DFT results

Calculations on the (101) surface plane of tetragonal Au2YSi2 (#139) (terminated by Y over Au and, on the other side, terminated by Au over Si) with r2SCAN yield a mean surface energy of 1.15 J/m² and a mean tensile surface stress averaged over directions of 1.3 N/m. With r2SCAN, we obtain for C on N's site next to P on Si's site in beta-Si3N4 (P63/m) a metastable transition level above valence band (0/-1) of 4.69 eV and a metastable transition level above valence band (-1/-2) of 3.55 eV. Calculations on a random mixed crystal of Ga0.5Fe1.5O3 (#167) with r2SCAN+U yield a mean nearest neighbour distances (Fe–O) of 2.03 Å and a mean nearest neighbour distances (Ga–O) of 2.01 Å. Calculations on a vacancy on the Te sublattice (VTe) in monoclinic MgCu2SiTeSe3 (#8) (in the growth regime where the defect forms most readily) with r2SCAN with HSE06 band edges (remark: further charges may be stable) yield a formation energy with Fermi level at valence band top (charge +2) of 1.63 eV, a formation energy with Fermi level at valence band top (charge +1) of 1.80 eV and a formation energy with Fermi level at valence band top (charge 0) of 2.22 eV. Calculations on Ir as a dilute alloying solute in 2H-niobium(IV) selenide (#194) with r2SCAN+rVV10 (remark: it replaces Nb) yield a heat of solution at saturation of 0.16 eV and a change of volume of -6.8 Å³ per solute atom. Calculations on the (201) surface of CaTa2O6 (Pnma) (ending in 2 O over 2 O and Ca) with r2SCAN yield a surface energy of 1.0 J/m2. With r2SCAN, we obtain for the (101) surface of L10 MnGa (P4/mmm) (ending in MnGa over MnGa) an outer atoms move out from slab middle (Ga) of 0.19 Å and an outer atoms move out from slab middle (Mn) of 0.04 Å. Calculations on C on the O site (CO) in orthorhombic NiBaO2 (#63) (in the growth regime where the defect forms most readily) with r2SCAN with HSE06 band edges (remark: further charges may be stable) yield a formation energy with Fermi level at valence band top (charge 0) of 4.46 eV and a formation energy with Fermi level at valence band top (charge -1) of 6.05 eV.